[harmonic transition-state theory on rev-vdW-DF2] the reaction CH3C(CH3)NH* → CH3C(CH3)N* + H* on Mo(321) (remark: this method missed its lab check on barriers): log10 of the forward rate constant in s⁻¹ (200 °C) = 6.1, log10 of the forward rate constant in s⁻¹ (300 °C) = 7.4, log10 of the forward rate constant in s⁻¹ (400 °C) = 8.2, log10 of the backward rate constant in s⁻¹ (300 °C, per site at unit coverages) = -0.2, log10 of the reaction probability per collision from the gas (300 °C) = 0.0
[harmonic transition-state theory on optB88-vdW//rev-vdW-DF2] the reaction SiCl2N(CH3)2* → SiClN(CH3)2* + Cl* on Si-terminated TiSi(210) (axes b < c < a) (remark: the same calculation in rev-vdW-DF2 missed its lab check on barriers): log10 of the forward rate constant in s⁻¹ (200 °C) = 12.6, log10 of the forward rate constant in s⁻¹ (300 °C) = 12.6, log10 of the forward rate constant in s⁻¹ (400 °C) = 12.6, log10 of the backward rate constant in s⁻¹ (300 °C, per site at unit coverages) = 10.5
[harmonic transition-state theory on rev-vdW-DF2] Ru(cyclo-CH2CHCHCHCHCH)(CO)3* → Ru(CO)3* + cyclo-CH2CHCHCHCHCH* on Ru(0001) (remark: this method missed its lab check on barriers; the saddle is mainly another motion than the bond's breaking): log10 of the forward rate constant in s⁻¹ (200 °C) = 12.1, log10 of the forward rate constant in s⁻¹ (300 °C) = 12.3, log10 of the forward rate constant in s⁻¹ (400 °C) = 12.5, log10 of the backward rate constant in s⁻¹ (300 °C, per site at unit coverages) = 3.4
[harmonic transition-state theory on rev-vdW-DF2] the reaction Mo(HCl)(NH)Cl4* → Mo(NH)Cl4* + HCl* on Mo/N-terminated β-Mo2N(001) (remark: this method missed its lab check on barriers): log10 of the forward rate constant in s⁻¹ (200 °C) = 7.4, log10 of the forward rate constant in s⁻¹ (300 °C) = 8.2, log10 of the forward rate constant in s⁻¹ (400 °C) = 8.8, log10 of the backward rate constant in s⁻¹ (300 °C, per site at unit coverages) = -6.2
[harmonic transition-state theory on rev-vdW-DF2] elementary step HCOOH* → HCOO* + H* on CH3C-covered Rh(111) with 4.0 preadsorbed CH3C per nm², 1.01 nm² cell (remark: this method missed its lab check on clean surfaces' barriers): log10 of the forward rate constant in s⁻¹ (200 °C) = 12.1, log10 of the forward rate constant in s⁻¹ (300 °C) = 12.2, log10 of the forward rate constant in s⁻¹ (400 °C) = 12.4, log10 of the backward rate constant in s⁻¹ (300 °C, per site at unit coverages) = 6.4
[harmonic transition-state theory on RPBE//rev-vdW-DF2] cyclo[CH2CH2CH2CH2CH2](a) → cyclo[CH2CH2CH2CH2CH](a) + H(a) step on a NiSi2(111) slab with Si termination (remark: the reactant is unbound in this method, so this means little): log10 of the forward rate constant in s⁻¹ (200 °C) = -4.9, log10 of the forward rate constant in s⁻¹ (300 °C) = -2.0, log10 of the forward rate constant in s⁻¹ (400 °C) = 0.1
[harmonic transition-state theory on optB88-vdW//rev-vdW-DF2] the reaction Al(acac)* → Al* + acac* on Al/Sc-terminated Al3Sc(111), acac: acetylacetonate (remark: the same calculation in rev-vdW-DF2 missed its lab check on barriers; DFT didn't follow the whole path): log10 of the forward rate constant in s⁻¹ (200 °C) = 4.3, log10 of the forward rate constant in s⁻¹ (300 °C) = 5.6, log10 of the forward rate constant in s⁻¹ (400 °C) = 6.5, log10 of the backward rate constant in s⁻¹ (300 °C, per site at unit coverages) = 4.6
[harmonic transition-state theory on r2SCAN+rVV10//rev-vdW-DF2] AlHI2(ads) → AlI2(ads) + H(ads) on Al-terminated Al3Ta(110) (remark: the same calculation in rev-vdW-DF2 missed its lab check on barriers): log10 of the forward rate constant in s⁻¹ (200 °C) = 5.7, log10 of the forward rate constant in s⁻¹ (300 °C) = 7.1, log10 of the forward rate constant in s⁻¹ (400 °C) = 8.2, log10 of the reaction probability per collision from the gas (300 °C) = 0.0